Calculated properties

Calculations on the reaction [C6H13S]* + HfCl4 → Cl* + [C6H13S]HfCl3 at a full inhibitor layer of hexanethiol (bound by HexSH + OH* → C6H13S* + H2O; 4.2 per nm²) on OH-terminated amorphous HfO2 (6.7 OH nm⁻²) (supercell area 1.19 nm², p_gas = 10 Pa) with transition-state theory on r2SCAN+rVV10 (remark: not checked against measurements; from a constrained structure, not a true saddle; in the adsorbed product the ligand only bridges to the surface; one patch of a glass that a learned potential made; other bonds change too; the top may be a constrained point on the way into the layer; with estimated vibrations) yield a log10 of the back-reaction rate constant in s⁻¹ at 250 °C of 5.7.
With transition-state theory on r2SCAN+rVV10, we obtain for the reaction Hf(NMe2)4 → C8H23HfN4* + H* (by C-H scission; Hf(NMe2)4 = tetrakis(dimethylamido)hafnium) at a full inhibitor layer of butanethiol (bound by BuSH → C4H9S* + ½ H2; 5.6 per nm²), less one molecule per cell, on clean (110) surface of copper (supercell area 1.08 nm², p_gas = 10 Pa) (remark: not checked against measurements; a product has no bond to the surface, and might desorb; the inhibitors move aside, over an unknown barrier; with estimated vibrations) a log10 of the back-reaction rate constant in s⁻¹ at 250 °C of 9.7.
Calculations on the reaction HfI4 → HfI3* + I* on clean (110) surface of tungsten (supercell area 1.13 nm², p_gas = 10 Pa) with transition-state theory on optB88-vdW//r2SCAN+rVV10 (remark: r2SCAN+rVV10 missed its lab check on sticking probabilities; other bonds change too) yield a log10 of the back-reaction rate constant in s⁻¹ at 250 °C of 10.3.
Calculations on the reaction [C6H6N]* + WCl5 → Cl* + [C6H6N]WCl4 at a full inhibitor layer of aniline (bound by aniline → C6H6N* + ½ H2; 4.5 per nm²) on clean TiN (100) facet (supercell area 1.78 nm², p_gas = 10 Pa) with transition-state theory on optB88-vdW//r2SCAN+rVV10 (remark: not checked against measurements; an inhibitor lifts off the surface, over an unknown barrier; from a constrained structure, not a true saddle; in the adsorbed product the ligand only bridges to the surface; with estimated vibrations) yield a log10 of the back-reaction rate constant in s⁻¹ at 400 °C of 11.1.
With transition-state theory on optB88-vdW//r2SCAN+rVV10, we obtain for the reaction Ru(EtCp)2 → C14H17Ru* + H* (by C-H scission; Ru(EtCp)2 = bis(ethylcyclopentadienyl)ruthenium) at a full inhibitor layer of chlorotrimethylsilane (bound by SiMe3Cl → SiC3H8Cl* + ½ H2; 1.9 per nm²) on clean (0001) surface of ruthenium (supercell area 1.57 nm², p_gas = 10 Pa) (remark: not checked against measurements; an unconfirmed saddle; other bonds change too; the inhibitors move aside, over an unknown barrier; with estimated vibrations) a log10 of the back-reaction rate constant in s⁻¹ at 250 °C of 12.3 and a lg of the reactive collision probability at the surface at 250 °C of 0.0.
With transition-state theory on optB88-vdW//r2SCAN+rVV10, we obtain for the reaction MoO2Cl2 → MoO2Cl* + Cl* at a full inhibitor layer of hexamethyldisilazane (bound by SiMe3(NHSiMe3) → SiC3H10N* + SiC3H9*; 1.3 per nm²) on clean (110) surface of molybdenum (supercell area 1.54 nm², p_gas = 10 Pa) (remark: not checked against measurements; an unconfirmed saddle; the inhibitors move aside, over an unknown barrier; with estimated vibrations) a log10 of the back-reaction rate constant in s⁻¹ at 400 °C of 10.9 and a lg of the reactive collision probability at the surface at 400 °C of 0.0.
Calculations on the reaction O-H* + HfCp(NMe2)3 → O-Hf(C5H5)(NMe2)2* + HNMe2 (HfCp(NMe2)3 = (cyclopentadienyl)tris(dimethylamido)hafnium) at a full inhibitor layer of 1,3-dimethylimidazol-2-ylidene (bound by IMe + H* → C5H9N2*; 0.7 per nm²) on OH-terminated amorphous SiO2 (4.1 OH nm⁻²) (supercell area 1.45 nm², p_gas = 10 Pa) with transition-state theory on HSE06-D3(BJ)//r2SCAN+rVV10 (remark: not checked against measurements; an unconfirmed saddle; one patch of a glass that a learned potential made; the slab has a lower form; with estimated vibrations) yield a log10 of the back-reaction rate constant in s⁻¹ at 250 °C of 5.8 and a lg of the reactive collision probability at the surface at 250 °C of 0.0.
Calculations on the reaction O-H* + Mo(NtBu)2(NMe2)2 → O-Mo(NtBu)2(NMe2)* + HNMe2 (Mo(NtBu)2(NMe2)2 = bis(tert-butylimido)bis(dimethylamido)molybdenum) at a full inhibitor layer of (dimethylamino)trimethylsilane (bound by SiMe3(NMe2) + H* → SiC3H9* + C2H7N; 2.7 per nm²), less one molecule per cell, on OH-terminated amorphous Al2O3 (7.2 OH nm⁻²) (supercell area 1.11 nm², p_gas = 10 Pa) with transition-state theory on r2SCAN+rVV10 (remark: not checked against measurements; a surface atom is drawn up, over an unknown barrier; from a constrained structure, not a true saddle; one patch of a glass that a learned potential made; the slab has a lower form; the true top may be higher; with estimated vibrations) yield a log10 of the back-reaction rate constant in s⁻¹ at 250 °C of 8.0.